First-principles data

Task: estimate the r2SCAN+rVV10 result for a surface Hf atom (bonded to 6 O, and to Cl of the adsorbate; 3.0 Å below the adsorbate-free surface's top heavy atom) beside intact adsorbed AlMeCl2 on amorphous HfO2 surface with OH at an areal density of 6.7 nm⁻² (surface coverage 0.84 nm⁻²) (remark: one small patch, and a learned potential made the glass; partly dissociated, with a bond stretched by over 18%).
Answer: min. Hf-O bond distance 2.04 Å, longest Hf-O bond distance 2.22 Å and r(Hf_surf–Cl_ads) 2.68 Å